Computed values

Ag2CuSiS4 (space group #82) / r2SCAN / magnetic moment: 0.1 μB per atom
FeCo3Pt4 (space group #51) / r2SCAN / magnetic moment: 1.4 μB per atom
Na3Ce3InS8 (space group #166) / r²SCAN+rVV10 / magnetic moment: 0.0 μB per atom
YMn3Ge2 (space group #12) / r2SCAN / magnetic moment: 0.0 μB per atom
Ti3Ir2Zn2 (space group #65) / r2SCAN / magnetic moment: 0.0 μB per atom
NpHBr5 (space group #15) / r²SCAN+rVV10 / magnetic moment: 0.4 μB per atom
MnCr2WO8 (space group Cmmm) / r²SCAN+U / magnetic moment: 0.0 μB per atom
C15 YbNi2 / r2SCAN / magnetic moment: 0.2 μB per atom
V3NiP2 (space group #6) / r2SCAN / magnetic moment: 0.0 μB per atom
HgPuO2(TeO3)2 (space group #12) / r²SCAN+rVV10 / magnetic moment: 0.0 μB per atom
Sc3Co4Si4 (space group #71) / r2SCAN / magnetic moment: 0.0 μB per atom
Co(SO4)F (space group P-1) / r²SCAN+U / magnetic moment: 0.0 μB per atom